Q: What does DFT (r2SCAN) give for Y substituting for Zr in HfZrO4 (I41/a) (1 in 4)?
A: The substitution energy E_sub is 2.5 eV.

Task: estimate the DFT-PBEsol result for the Ni3Ga4 (001) surface (C2/m) (9.1 Å thick layer).
Answer: work function Φ 4.5 eV

Task: estimate the PBE+D3(BJ) result for In4AlP3As2 (P1).
Answer: V/N 26 Å^3/atom

Task: estimate the DFT-PBE result for a thin (100)-oriented layer of RuCoGeSi (thickness t ≈ 14 Å (ordered-cell indices), Sn substitution at the outermost Ge sites).
Answer: magnetization M 0.1 μB/atom

Task: estimate the DFT-PBEsol result for a neutral Lu vacancy in LuTe2 (P4/nmm) (24-atom cell).
Answer: average outward movement of the atoms coordinating the defect site 0.013 Å and maximum host-atom displacement Δr_max 0.104 Å

Q: What does DFT (LDA) give for a thin (100)-oriented layer of ZrO2 (film thickness ~9 Å)?
A: The electron affinity χ is 2.5 eV.

Q: What does MACE-MPA-0 (machine-learned potential) give for W2FeB2 (Immm)?
A: The V/N is 10 Å^3/atom.

Q: What does PBEsol+D3 give for the 2H-SiC (10-10) surface (P63mc) (slab thickness 13.3 Å, H-passivated)?
A: The ionization energy is 4.9 eV.